1. Ir(111), with a quarter layer of O in fcc hollows (2×2), surface Ir atom (bonded to 9 Ir, and to I of the adsorbate; 1.2 Å below the adsorbate-free surface's top heavy atom; one of 3 alike) beside intact adsorbed TiI4, coverage 0.98 per nm²: r2SCAN+rVV10 (remark: at best metastable, as a reacted form is lower; a bond of the surface opens) shortest Ir-Ir bond distance 2.67 Å, Ir-Ir bond length (max) 2.78 Å, surface–adsorbate Ir–I bond length 2.76 Å